rev-vdW-DF2//r²SCAN+rVV10 run on hydroxylated α-cristobalite SiO2(101) (4.9 OH/nm², single silanols), etch step (*O)SiF3 + MeOH(g) → *OH + SiF3(OCH3)(g) (MeOH breaking the last Si-O back bond; once the site has reacted with 2 HF), 1.63 nm² slab model (remark: r2SCAN+rVV10 missed its lab check on barriers; a higher saddle may lie on the way; the saddle covers only a later part of the step) finished: E_a (from the adsorbed state) = 1.23 eV, ΔE‡ measured from the separated reactants = 0.50 eV
r²SCAN+rVV10 run on Si(001)-2x1:H containing one surface Ga atom, placed at the closest like site that is not a bonded neighbour of the reaction site, reaction H* + H* → H2(g) (recombinative desorption) at the two atoms of one dimer (Si-H and Si-H), bare Ga (no H), cell area 2.36 nm² (remark: this method missed its lab check on barriers) finished: activation barrier = 2.67 eV, E_a,rev (from adsorbed products) = 0.54 eV
rev-vdW-DF2//r²SCAN+rVV10 run on Si(001)-(2×1):H with rebonded SB steps, reaction H* + H* → H2(g) (recombinative desorption) at two neighbouring rebonded atoms at a step's foot (Ge-H and Ge-H), lateral cell area of 4.73 nm² (remark: r2SCAN+rVV10 missed its lab check on barriers) finished: activation barrier = 1.32 eV, max(E_j − E_i) over all states i and later states j of the reaction path, including the desorbed state = 1.50 eV
r²SCAN+rVV10 run on hydrogen-terminated Si(111) surface, reaction AsH3(g) + H* → AsH2* + H2(g) (exchange with a surface group; the two bonds swap partners) at a surface Si atom, lateral cell size 1.15 nm² (remark: not checked against measurements) finished: activation energy E_a measured from the adsorbed state = 1.94 eV, E(TS) − E(separated reactants) = 1.80 eV, activation barrier for the reverse reaction, starting from the adsorbed products = 2.27 eV, overall barrier E_b (biggest climb from any state to a downstream state, up to and including desorption) = 1.94 eV
r²SCAN+rVV10 run on F-terminated amorphous Al2O3 (7.2 F nm⁻²), reaction Ru(tmm)(CO)3 → Ru(tmm)(CO)2* + CO (Ru(tmm)(CO)3 = tricarbonyl(trimethylenemethane)ruthenium), slab cell with a surface area of 1.11 nm² (remark: this method missed its lab check on barriers; one patch of a glass that a learned potential made; the slab has a lower form) finished: activation barrier relative to the adsorbed state = 1.60 eV, transition-state energy referenced to the reactants at infinite separation = 0.49 eV
r²SCAN+rVV10 run on amorphous HfO2 surface bearing 6.7 OH groups per nm², reaction O-H* + Hf(MeCp)2Me2 → O-Hf(MeCp)Me2* + MeCpH (Hf(MeCp)2Me2 = dimethylbis(methylcyclopentadienyl)hafnium) at a full inhibitor layer of bis(dimethylamino)dimethylsilane (bound by SiMe2(NMe2)2 + H* → SiC4H12N* + C2H7N; 1.7 per nm²), slab cell with a surface area of 1.19 nm² (remark: not checked against measurements; a higher saddle may lie on the way; a surface atom is drawn up, over an unknown barrier; an unconfirmed saddle; crowded by its periodic images; one patch of a glass that a learned potential made) finished: activation barrier relative to the adsorbed state = 3.31 eV
HSE06-D3(BJ)//r²SCAN+rVV10 with a ωB97M-V cluster correction run on diamond(111), with one H on each top C atom, reaction C-H* + HfCl4 → C-HfCl3* + HCl (ligand exchange on a hydrogen-ended surface), lateral cell area of 0.88 nm² (remark: not checked against measurements) finished: E_a from the adsorbed state = 3.60 eV, apparent barrier referenced to separated reactants = 3.12 eV, E_a,rev (from adsorbed products) = 1.17 eV, max(E_j − E_i) over all states i and later states j of the reaction path, including the desorbed state = 3.60 eV
HSE06-D3(BJ)//r²SCAN+rVV10 run on AlN(10-10) with Al-NH2 and N-H surface groups, one on each top Al and N atom, reaction N-AlMe(OiPr)* + NH3 + NH3 → N-Al(NH2)(OiPr)* + CH4 + NH3 (co-reactant's ligand exchange; following N-H* + AlMe2(OiPr) → N-AlMe(OiPr)* + CH4; the grafted Al is bonded to one N and one NH2 of the surface), lateral cell area of 0.93 nm² (remark: r2SCAN+rVV10 missed its lab check on barriers; a higher saddle may lie on the way; the saddle covers only a later part of the step) finished: E_a from the adsorbed state = 2.51 eV, apparent barrier referenced to separated reactants = 1.61 eV, E_a,rev (from adsorbed products) = 2.47 eV, max(E_j − E_i) over all states i and later states j of the reaction path, including the desorbed state = 2.51 eV